Calculated properties

crystal	symmetry	method	result	experimental value
ZnMgS2	Cm	PBEsol	average high-frequency dielectric constant 4.964; mean long-wavelength refractive index 2.228	-
cubic aluminum phosphide	-	PBEsol	average high-frequency dielectric constant 8.320; mean long-wavelength refractive index 2.884; optical anisotropy Δn (ne − no) 0.000	electronic permittivity 7.5 (300 K), refractive index 3 (zincblende, 298 K)